Simulation summary

Compound & System & Functional & Remark & log10 k$_{ads}$→TS (s⁻¹) at 25 °C, adsorbed state as reactant & log10 k$_{ads}$→TS (s⁻¹) at 250 °C, adsorbed state as reactant & log10 k$_{ads}$→TS (s⁻¹) at 600 °C, adsorbed state as reactant \\
\hline
a-SiO$_2$ with 4.1 OH/nm² & etch step (*O)Si(OH)3 + H2O(g) + H2O(g) → *OH + H2O(g) + Si(OH)4(g) (H2O breaking the last Si-O back bond, with a second H2O as the proton's relay; once the site has reacted with 1 H2O), at a site where one Si atom starts bonded to O at 1.61, O at 1.62, O at 1.63, O at 1.64 Å, 1.45 nm² cell & transition-state theory on HSE06-D3(BJ)//r2SCAN+rVV10 & r2SCAN+rVV10 missed its lab check on barriers; a higher saddle may lie on the way; one patch of a glass that a learned potential made; one site of one small amorphous model; the products lie above the transition state; the surface is metastable, as it has a lower form & -19.5 & -6.3 & 0.7 \\